DFT results

At the r2SCAN level, the Sb–Sn complex (Sb_Si–Sn_Si) in Si (charge +1) (remark: such values missed their lab check; one k-point can split like atoms by about 0.3 eV; the frozen core may make Si's shifts 10 to 20% too large) shows an initial-state Si 2p core-level binding energy shift relative to the pristine crystal, averaged over 3 atoms at 3.2 Å from the defect center (lower value of 2 inequivalent site types at that distance) of 0.23 eV, an initial-state Si 2p core-level binding energy shift relative to the pristine crystal, averaged over 3 atoms at 3.2 Å from the defect center (higher value of 2 inequivalent site types at that distance) of 0.62 eV, an initial-state Si 2p BE shift vs. the perfect crystal (avg. of 5 atoms, 4.1 Å from defect center) of 0.33 eV, an initial-state Si 2p BE shift vs. the perfect crystal (avg. of 3 atoms, 4.9 Å from defect center) of 0.22 eV and an initial-state Si 2p BE shift vs. the perfect crystal (avg. of 3 atoms, 5.0 Å from defect center) of 0.29 eV. At the ωB97M-V//ωB97X-D3(BJ) level, gaseous AlH(iBu) (name: hydrido(isobutyl)aluminium) shows an ionization energy (adiabatic) of 5.98 eV. At the r2SCAN+rVV10 level, the etch step (*O)3SiH + HF(g) → (*O)2SiHF + *OH (HF breaking the Si-O back bond) on α-cristobalite SiO2(101) with 4.9 Si-H per nm² (1.63 nm² cell) shows a zero-point vibrational energy (ZPVE) correction to the barrier height from the adsorbed state of -0.05 eV, a vibrational zero-point correction to the saddle-point energy relative to the infinitely separated reactants of 0.01 eV, a ZPE(adsorbed reactant state) − ZPE(separated reactants) of 0.07 eV and a ΔZPE of reaction, from isolated reactants to product of 0.10 eV. At the r2SCAN + T-matrix and Boltzmann transport level, Hf-site P in baddeleyite-type HfO2 (charge +1, P relaxed off the site, no free-carrier scattering, 1e20 defects/cm³, averaged over directions) (remark: this method missed its lab check on dopants that give free carriers; the defect's scattering is probably a little low; the host's anharmonic force constants fit less well than usual) shows a reduction in lattice thermal conductivity at 300 K of 33 % and a thermal resistivity increment ΔW (300 K) of 37 m K/kW. At the RPBE on rescaled rev-vdW-DF2 geometries level, Mg substituting for one Co atom 4.0 Å beneath the (0001) surface of ferromagnetic Co (remark: the same calculation in rev-vdW-DF2 missed its lab check on pure metals) shows a reaction energy for substituting Mg for Co, consuming solid Mg and forming ferromagnetic solid Co of 0.74 eV. At the ωB97M-V with measured sublimation enthalpies level, the reaction Mo(acac)3(g) + 18 N2O(g) → Mo(s) + 9 CO2(g) + 6 CO(g) + 21/2 H2(g) + 18 N2(g) (acac: acetylacetonate) (remark: this method missed its lab check) shows a ΔH(298 K) of reaction of -46.60 eV. According to r2SCAN ΔSCF, a F interstitial in bixbyite In2O3 (charge -1, atom: F with 4 In at 2.23 to 2.44 Å and 6 O at 2.45 to 2.55 Å, part of the defect) (remark: such values missed their lab check, which had only other elements) has a F 1s core-level binding energy shift relative to substitutional F on the O site in charge state +1 of -2.14 eV, a F 1s initial-state CLS vs. F_O (q = +1) of -2.32 eV and a final-state relaxation contribution to the F 1s BE shift (reference: F on the O sublattice at charge +1) of 0.18 eV. According to LAK with a full core hole on r2SCAN geometries, an O atom (neighbours Ga at 1.85 Å (which has 4 O), Ga at 1.89 Å (4 O), In at 2.15 Å (6 O); 2.51 Å from the defect) at an O vacancy (charge +2; the missing O was bonded to 2 Ga and 1 Zn; nearest metals Zn at 1.6 Å, Ga at 2.3 Å, Ga at 2.3 Å, Ga at 2.6 Å and Ga at 3.2 Å) in amorphous InGaZnO4 (a-InGaZnO4) (1 eV broadening, energy scale calibrated to ZnO's measured peak) (remark: such values missed their lab check; a learned potential made the glass) has an O K-edge absorption onset at a cross section of 0.25 Mb of 532.35 eV, an absorption-weighted mean photon energy ⟨E⟩ at the O K edge from 528 to 548 eV of 538.51 eV, a photon energy of the 1st of 2 absorption maxima at the oxygen K edge of 534.3 eV and an O K-edge XAS peak position (peak 2 of 2) of 539.9 eV. According to rev-vdW-DF2 with spin-orbit coupling, a 3-layer-thick WSe2 nanosheet in AbA/BcB/CaC registry (sites lettered from the bottom, anions in capitals) (remark: not checked against measurements) has a CBM weight on layer 2 from the bottom of 45 % and a CBM weight on layer 3 from the bottom of 16 %. At the transition-state theory on rev-vdW-DF2//r2SCAN+rVV10 (no better than guessing on published processes) level, the initial uptake of MoO2Cl2 with no inhibitor on bare Mo(110) versus bare amorphous HfO2 (precursor at 10 Pa) (remark: this method missed its lab check on sticking probabilities; first steps on ideal surfaces, not a film's selectivity; one patch of a glass that a learned potential made; this approach missed its lab check on selectivity; uptake on Mo(110) may be too high; uptake on bare HfO2 may be too high) shows a log10 of the uptake rate on Mo(110) over that on bare HfO2 (250 °C) of 0.0 and a log10 of the uptake rate on Mo(110) over that on bare HfO2 (400 °C) of 0.0. At the r2SCAN level, Bi on As's site in zinc-blende GaAs [F-43m] (neutral) shows a distance of the bismuth atom from its nominal lattice position of 0.00 Å. At the RPBE//rev-vdW-DF2 level, the reaction CHCNCH* → CHNC* + CH* on Ru(10-11) shows an activation energy (E_a) relative to the adsorbed reactant state of 0.66 eV. According to rev-vdW-DF2, Zn-doped puckered SnSe monolayer, Zn on the Sn sublattice, free-standing (remark: a lower bound, as the guest's own compounds aren't counted; not checked against measurements) has a formation energy E_f of the neutral defect in the Sn-rich limit, relative to hcp Zn of 0.06 eV and a formation energy E_f of the neutral defect in the Se-rich limit, relative to hcp Zn of -0.62 eV. At the ωB97M-V//r2SCAN+rVV10 level, the reaction O-H* + AlCl3 → O-AlCl2* + HCl (first ligand exchange) on hydroxylated wurtzite ZnO(0001), with 5.6 bridging OH per nm² (1.08 nm² cell) (remark: not checked against measurements; a more strongly bound state lies off this path; the polar slab has an unscreened field) shows an adsorption energy before reaction (negative if bound) of -3.78 eV. According to LDA, rutile TiO2 with 2 Ga for Ti and 1 W for Ti in 8 formula units (lowest arrangement found, stress-free, space group C2/m) (remark: not checked against measurements; its symmetry isn't settled) has a calculated E_g of 1.85 eV. According to PBEsol + Boltzmann transport, LiIr [P-6m2, No. 187] (remark: the same calculation in r2SCAN missed its lab check) has a ρ_ph along the a axis at 673 K of 14.1 μΩ-cm, an electrical resistivity due to phonon scattering at 673 K, current along c of 3430 μΩ-cm and an orientationally averaged phonon-limited resistivity at 673 K of 21.1 μΩ-cm. According to r2SCAN on HSE06 geometries, P on O's site in beta-Ga2O3 [C2/m] (charge 0, spin 1/2, on the O site with 3 Ga at a mean 1.91 Å, about Cs symmetry, nucleus: O with 4 Ga at 1.85 to 2.18 Å, 2.89 Å from the atom with the most spin) (remark: this charge is never the stable one; in a test radical the isotropic part was over 25% off the all-electron value) has a ¹⁷O isotropic hyperfine coupling constant of -15.4 MHz and a uniaxial hyperfine constant b of the oxygen-17 nucleus (A∥ = a + 2b) of -3.99 MHz. According to CCSD(T)//ωB97X-D3(BJ), the gas-phase dissociative electron attachment e⁻ + AuMe(C2H4) → Au(C2H4) + CH3⁻ (remark: not checked against measurements) has a 0 K thermochemical threshold energy of 3.24 eV. At the DD-RSH-CAM level, a Na interstitial in zincblende AlP [F-43m, No. 216] shows a d_NN(Na–Al) at q = +1 of 2.56 Å. At the transition-state theory on optB88-vdW//r2SCAN+rVV10 level, bis(ethylcyclopentadienyl)ruthenium adsorbed on a full inhibitor layer of butanethiol (bound by BuSH + OH* → C4H9S* + H2O; 5.6 per nm²) on native copper oxide modeled as Cu2O(100) with 5.6 bridging OH nm⁻² (1.43 nm² cell, gas at 10 Pa) (remark: not checked against measurements; crowded by its periodic images; with estimated vibrations) shows a log10 of the equilibrium fractional coverage by the intact molecule at 250 °C, ignoring reactions of -8.1. According to PBEsol ΔSCF on r2SCAN+rVV10 geometries, a surface Ru atom (bonded to H, 6 Al and 4 Ru, and to C of the adsorbate; 0.1 Å above the adsorbate-free surface's top heavy atom) beside reacted AlMe2(OiPr) (split into C4H10AlO (on Al and Ru) and CH3 (on Ru)) on bare RuAl(110) (coverage 1.00 per nm²) (remark: its lab check passed, but had no case like this; other products may be lower) has a Ru 3d5/2 core-level shift with respect to the substrate line of 0.11 eV. According to PBEsol (partly with r2SCAN force constants) + T-matrix and Boltzmann transport, B-site Al in BN [F-43m, No. 216] (neutral, 1e20 defects/cm³) (remark: the same calculation in r2SCAN missed its lab check) has a mean phonon-defect scattering rate at 3 THz (force-constant perturbation only) of 0.059 ns⁻¹, a mean phonon-defect scattering rate at 4 THz (force-constant perturbation only) of 0.20 ns⁻¹, a mean phonon-defect scattering rate at 6 THz (force-constant perturbation only) of 1.2 ns⁻¹, a mean phonon-defect scattering rate at 8 THz (force-constant perturbation only) of 4.9 ns⁻¹, a mean phonon-defect scattering rate at 12 THz (force-constant perturbation only) of 65 ns⁻¹ and a mean phonon-defect scattering rate at 16 THz (force-constant perturbation only) of 95 ns⁻¹. At the ωB97M-V without VV10//ωB97X-D3(BJ) level, gaseous ZrF3Cl (name: chlorotrifluorozirconium) shows a dipole moment of 0.11 D. According to transition-state theory on optB88-vdW//r2SCAN+rVV10, the reaction Ru(dmbd)(CO)3 → C9H9O3Ru* + H* (by C-H scission; Ru(dmbd)(CO)3 = tricarbonyl(2,3-dimethylbutadiene)ruthenium) on OH-terminated a-WO3 (4.1 OH/nm²) as a model for tungsten native oxide (1.46 nm² cell, gas at 10 Pa) (remark: r2SCAN+rVV10 missed its lab check on sticking probabilities; one patch of a glass that a learned potential made; the product can fall back, so it assumes a further step that takes 1 s; with estimated vibrations) has a log10 of the net rate per site in s⁻¹ at 150 °C, for this reaction in the absence of competing ones of -24.0, a log10 of the net rate per site in s⁻¹ at 250 °C, for this reaction in the absence of competing ones of -22.3, a log10 of the net rate per site in s⁻¹ at 350 °C, for this reaction in the absence of competing ones of -21.2 and a log10 of the net rate per site in s⁻¹ at 450 °C, for this reaction in the absence of competing ones of -20.3.